amorphous InGaZnO4, O atom (neighbours Zn at 1.89 Å (which has 3 O), Zn at 1.98 Å (4 O), Zn at 2.00 Å (4 O), Zn at 2.00 Å (4 O)), defect-free, quenched sample 1, 1 eV broadening, energy scale calibrated to ZnO's measured peak by LAK with a full core hole on r²SCAN geometries (remark: not checked against measurements; a learned potential made the glass) => peak cross-section of the O K-edge absorption (1st of 3 peaks) 0.88 Mb, peak cross-section of the O K-edge absorption (2nd of 3 peaks) 0.89 Mb, peak cross-section of the O K-edge absorption (3rd of 3 peaks) 0.38 Mb